First-principles data

formula	space group	case	method	surface energy σ [J/m^2]
(001) orthorhombic Sn2RhLa surface	Cmcm, no. 63	6.9 Å thick film	PET-OMat-S (machine-learned potential)	0.85
(0001) hexagonal Cu3Pt surface	P63/mmc, no. 194	8.4 Å thick film	DFT-PBEsol	1.69